First-principles data

DFT (r2SCAN) run on Zn4(O2)(SeO4)3 [I-4], (100) surface finished: surface energy γ = 0.5 J/m2
DFT (r2SCAN) run on Pt3Cu2Ga2 [Ibam], (120) surface finished: surface energy γ = 1.3 J/m2
DFT (r2SCAN) run on L21 Cu2TiAl, (331) surface plane finished: surface energy γ = 2.1 J/m2
r²SCAN+rVV10 run on AgTaS3 [Cmcm], (001) surface plane finished: surface energy γ = 0.5 J/m2
r²SCAN+rVV10 run on BeF2 [P-1], (01-1) surface finished: surface energy γ = 0.5 J/m2
DFT (r2SCAN) run on La6TaN8 [Fm-3m], (100) surface plane finished: surface energy γ = 0.6 J/m2
DFT (r2SCAN) run on Sr12Ga4Al10O32Te [I-4], (110) surface (remark: may be polar) finished: surface energy γ = 1.1 J/m2
DFT (r2SCAN) run on Ti8O15 [C2/m], (010) surface plane finished: surface energy γ = 0.8 J/m2
DFT (r2SCAN) run on Mn5FeCo6 [Cmmm], (130) surface finished: surface energy γ = 2.3 J/m2
DFT (r2SCAN) run on SrLaMgHfO5F [P21], (11-2) surface finished: surface energy γ = 1.2 J/m2
DFT (r2SCAN) run on K3Ag3Bi2 [R-3m], (0001) surface finished: surface energy γ = 0.2 J/m2
DFT (r2SCAN) run on RhIr [P-6m2], (0001) surface finished: surface energy γ = 2.3 J/m2
DFT (r2SCAN) run on Sr2Pd2Pt [Immm], (013) surface plane finished: surface energy γ = 0.9 J/m2
DFT (r2SCAN) run on erbium oxyfluoride [Pnma], (101) surface plane finished: surface energy γ = 1.0 J/m2
DFT (r2SCAN) run on YRuSi [P4/nmm], (001) surface plane finished: surface energy γ = 0.8 J/m2
DFT (r2SCAN) run on Ir2CuB [Cmcm], (010) surface plane finished: surface energy γ = 1.9 J/m2
DFT (r2SCAN) run on AcCu2Si2 [I4/mmm], (103) surface plane finished: surface energy γ = 1.1 J/m2
DFT (r2SCAN) run on Th2GeAs [R-3m], (10-14) surface plane finished: surface energy γ = 0.9 J/m2
DFT (r2SCAN) run on PdCr2O6 [P2/m], (100) surface plane finished: surface energy γ = 1.4 J/m2
DFT (r2SCAN) run on Ba3Y2Si3O12 [Ia-3d], (110) surface plane (remark: may be polar) finished: surface energy γ = 1.6 J/m2
DFT (r2SCAN) run on La4Si2O8NF [P21], (011) surface plane (remark: may be polar) finished: surface energy γ = 1.1 J/m2
DFT (r2SCAN) run on InNb3O6 [P-62m], (0001) surface plane (remark: may be polar) finished: surface energy γ = 0.2 J/m2
DFT (r2SCAN) run on NaCa3Zr4N8 [R-3m], (01-12) surface plane finished: surface energy γ = 1.0 J/m2
DFT (r2SCAN) run on HfV2N3 [Immm], (001) surface plane finished: surface energy γ = 1.5 J/m2
DFT (r2SCAN) run on Ag8PbMg16CdGa6S32 [P1], (011) surface (remark: may be polar) finished: surface energy γ = 0.6 J/m2
DFT (r2SCAN) run on CsKSn2O3 [R-3m], (0001) surface plane (remark: may be polar) finished: surface energy γ = 0.4 J/m2
DFT (r2SCAN) run on Mg2SnSiN4 [I-42m], (111) surface plane (remark: may be polar) finished: surface energy γ = 2.3 J/m2
DFT-PBEsol run on Hf2Zr3TaC3N3 [P2/m], (001) surface plane finished: surface energy γ = 1.7 J/m2
DFT (r2SCAN) run on Y3Pd2 [R-3], (21-31) surface plane finished: surface energy γ = 1.1 J/m2
r²SCAN+rVV10 run on stannite Cu2CdSiTe4 [I-42m], (001) surface plane finished: surface energy γ = 0.5 J/m2
DFT (r2SCAN) run on Hf2TiO3N2 [Cmc21], (100) surface plane finished: surface energy γ = 1.1 J/m2
DFT (r2SCAN) run on Cs8K4La4H3F21 [P-1], (110) surface finished: surface energy γ = 0.3 J/m2